HSE run on O vacancy with added 2 F near the interface of Si4O5N2 on Si(001), distance from interface 1 into the amorphous Si4O5N2: 0.3 Å (remark: one site in one model; shallow levels aren't counted) finished: charge state stable for all Fermi levels in the Si band gap = 0.00 e
HISS run on Si dangling bond (backed by two O and one Si) with added NH2 near the interface of SiO2 on Si(110), distance from interface 1 into the amorphous SiO2: 1.4 Å (remark: one site in one model; shallow levels aren't counted; a lower structure may be missing) finished: charge state stable for all Fermi levels in the Si band gap = 0.00 e
HISS run on silicon vacancy close to the Si(001)/HfO2 interface, 0.3 Å into the Si from interface 1, the upper (001) face of Si against HfO2, at a site bonded to 2 O + 2 Si (remark: one site in one model; shallow levels aren't counted; includes a wider rearrangement of the stack) finished: charge state stable for all Fermi levels in the Si band gap = 0.00 e
HISS run on missing N atom near the interface of a Si3N4 film on Si(111), z = 5.1 Å into a-Si3N4 (z = 0 at interface 2), bonding neighbors: 3 Si (remark: one site in one model; shallow levels aren't counted) finished: charge state stable for all Fermi levels in the Si band gap = 1 e
HSE run on interstitial H near the interface of HfO2/SiO2 on Si(110), 1.7 Å into the amorphous HfO2 from interface 3, the second interface of SiO2 with HfO2, bonded to 1 O at charge +1, bonded to 2 Hf at charge -1 (remark: one site in one model; shallow levels aren't counted) finished: charge state stable for all Fermi levels in the Si band gap = 1 e
HSE run on missing O atom near the interface of a Si2N2O film on Si(001), z = 2.3 Å into a-Si2N2O (z = 0 at interface 2), bonding neighbors: 2 Si (remark: one site in one model; shallow levels aren't counted) finished: charge state stable for all Fermi levels in the Si band gap = 0.00 e